ordered Cd0.25Zn0.75S0.5Se0.5 (space group P3m1, no. 156), P-for-S substitution (PS) (next to 4 Zn), 1 in every 8 substituted | DFT (PBE) | unit-cell parameter a: 4.002 angstrom | c-axis length: 13.44 angstrom | ⟨d_NN⟩ (dopant site, 4-fold coordination): 2.337 angstrom | relative change in volume per atom: -0.041 %
Mg2MnB6 (space group C2/m) | DFT (PBEsol) | unit-cell parameter a: 8.452 angstrom | b-axis length: 3.012 angstrom | c-axis length: 6.174 angstrom
carbon (C) (space group R-3m, no. 166) | rVV10 | unit-cell parameter a: 2.470 angstrom | c-axis length: 20.63 angstrom
SrZn2As2 (space group P-3m1, no. 164), Te-for-As substitution (TeAs), 1 in every 12 substituted | DFT (PBE) | unit-cell parameter a: 4.326 angstrom | c-axis length: 7.293 angstrom | ⟨d_NN⟩ (dopant site, 4-fold coordination): 2.867 angstrom | relative change in volume per atom: 2.844 %
NbSi2C3 (space group P3m1, no. 156), B-for-C substitution (BC) (site 2 of 6), 16.7% B-doped | DFT-LDA | unit-cell parameter a: 3.145 angstrom | c-axis length: 16.26 angstrom | ⟨d_NN⟩ (dopant site, 4-fold coordination): 2.070 angstrom | relative change in volume per atom: 1.741 %
2H-molybdenum(IV) sulfide, W-for-Mo substitution (WMo), +0.75% (0001) epitaxial strain, dopant fraction 1/8 | PBE+D3(BJ) | unit-cell parameter a: 3.173 angstrom | c-axis length: 12.07 angstrom | ⟨d_NN⟩ (dopant site, 6-fold coordination): 2.405 angstrom | relative change in volume per atom: 0.051 %
B12GeC2 (space group Cm, no. 8), Si-for-B substitution (SiB) (site 2 of 8), 1 in every 24 substituted | DFT (PBEsol) | unit-cell parameter a: 9.096 angstrom | b-axis length: 5.747 angstrom | c-axis length: 5.656 angstrom | ⟨d_NN⟩ (dopant site, 6-fold coordination): 2.119 angstrom | relative change in volume per atom: 3.004 %
Cu2CdSiSe4 (space group I-4), In substituting for Cd, 1 in 4 | DFT (PBEsol) | unit-cell parameter a: 5.632 angstrom | c-axis length: 11.28 angstrom | ⟨d_NN⟩ (dopant site, 4-fold coordination): 2.654 angstrom | relative change in volume per atom: 1.109 %